## monoclinic NiHf₂Ge₂ [C2/m, #12]
PBEsol results
computed E_g: 0.0 eV

## tetragonal BiYLa [I4/mmm, #139], (100) surface, 8.9 Å thick
r²SCAN+SOC results
computed E_g: 0.0 eV

## CaZnIn4, (110) film, about 13 Å thick (on the ordered crystal's own axes), with Mg for the outermost Ca
HSE06 results
computed E_g: 0.0 eV

## orthorhombic ZnCaSrS₃ [Cmcm, #63]
B3PW91 results
computed E_g: 3.9 eV

## monoclinic In₂Sc₃Te₆ [C2/m, #12], (110) surface, 11.9 Å thick
HSE06 results
computed E_g: 0.3 eV

## chalcopyrite CuGaTe2 [I-42d], (110) surface, 8.5 Å film
HSE06 results
computed E_g: 1.6 eV
expt.: bulk CuGaTe2 (chalcopyrite, I-42d): band gap 1.2 eV (300 K)

## SrMnZrN3, (110) film, about 9 Å thick (on the ordered crystal's own axes), with Ba for the outermost Sr
HISS results
computed E_g: 1.6 eV

## ZnSb2 [P21/c], (001) surface, 8.6 Å film
PBEsol results
computed E_g: 0.6 eV

## CdO [P63/m], (0001) surface, 7.4 Å film
r²SCAN+D3(BJ) results
computed E_g: 1.3 eV
expt.: bulk CdO (Fm-3m): optical gap 2.2 eV

## orthorhombic NiTaGe [Pnma, #62], (100) surface, 12.4 Å thick
HSE06 results
computed E_g: 0.0 eV

## Hf4ZnAlN2 [P-6m2]
AM05 results
computed E_g: 0.0 eV

## tetragonal AuTa [P4/mmm, #123]
LDA results
computed E_g: 0.0 eV

## orthorhombic SnSi₃Ge₄C₈ [Fmm2, #42]
HSE06 results
computed E_g: 2.4 eV

## tetragonal SnS (tin monosulfide) [I4/m, #87], (100) surface, 5.5 Å thick
r²SCAN+rVV10 results
computed E_g: 1.3 eV
expt.: bulk SnS (Pnma): band gap 1.1 eV

## PtBi2Se [R-3m], (11-20) surface, 7.9 Å film
TM results
computed E_g: 0.0 eV

## orthorhombic SnSi₃C₂Ge₂ [Fmm2, #42]
HSE06 results
computed E_g: 0.0 eV

## orthorhombic perovskite CoNaF₃, (100) surface, 8.4 Å thick
r2SCAN results
remark: not the ground state
computed E_g: 1.6 eV

## tetragonal CuMo [P4/mmm, #123]
HISS results
computed E_g: 0.0 eV

## Ti6NiAs2, (10-10) film, about 12 Å thick (on the ordered crystal's own axes)
PBEsol results
computed E_g: 0.0 eV

## orthorhombic GaAlBi₂O₆ [Pcc2, #27]
HSE06 results
computed E_g: 3.3 eV

## monoclinic Mg₆SSe₅ [C2/m, #12]
RS-DDH results
computed E_g: 2.9 eV

## cubic RuLaBa₂S₆ [Fm3̄m, #225]
HSE06 results
remark: not the ground state
computed E_g: 0.0 eV

## Hf3Zr2SSe9 [Cm], sheet, 2 layers
HSE06+D3 results
computed E_g: 1.2 eV

## tetragonal Al₃Ag₄ [I4/mmm, #139], (101) surface, 8.5 Å thick
LDA (VWN) results
computed E_g: 0.0 eV

## YAgSe2 [P212121]
HSE06 results
computed E_g: 2.1 eV

## orthorhombic Cu₂SnS₃ (dicopper tin trisulfide) [Fdd2, #43], (010) surface, 17.1 Å thick
r²SCAN+SOC results
computed E_g: 0.2 eV

## tetragonal Bi₂RhCa [P4/nmm, #129], (100) surface, 6.8 Å thick
HSE06 results
computed E_g: 0.0 eV

## W2SnS5Te [Cm], sheet, 1 layer
HISS results
computed E_g: 1.0 eV

## Ag2Al2SSe3 [C2]
evGW0@r²SCAN results
computed E_g: 2.8 eV

## ZnAs2F12 [P-1], sheet, 2 layers
r²SCAN+D3(BJ) results
computed E_g: 5.4 eV

## orthorhombic Ni₅Ta [Cmmm, #65], (100) surface, 5.4 Å thick
HSE06 results
computed E_g: 0.0 eV

## monoclinic Al₂B₂N₃As [Cm, #8], (010) surface, 4.0 Å thick
HSE06 results
remark: doubtful: a label or description may not fit the structure that was computed
computed E_g: 1.8 eV